Task: estimate the DFT (PBEsol) result for the (100) surface of orthorhombic YFeO3 (space group Pnma) (11.1 Å film).
Answer: average distance from each atom to its closest neighbor 1.949 Å, film thickness (nucleus to nucleus) 10.20 Å and shortest nearest-neighbor distance 1.818 Å

Task: estimate the OFR2 result for neutral scandium on the strontium site in In3 Sc2 Sr1 (space group P4/mmm, No. 123) (24-atom supercell).
Answer: D(E) averaged from about 0.4 eV below to about 0.4 eV above EF 0.748 states/eV per atom

Task: estimate the DFT (r2SCAN) result for a (010)-oriented O6 Pb1 Sn1 Sr2 surface (space group P21/c, No. 14) (8.8 Å thick film).
Answer: electron affinity 5.0 eV

Task: estimate the r2SCAN+rVV10 result for the (110) surface of V3Rh7 (space group C2/m) (14.5 Å film).
Answer: D(E) averaged from about 0.2 eV below to about 0.2 eV above EF 0.882 states/eV per atom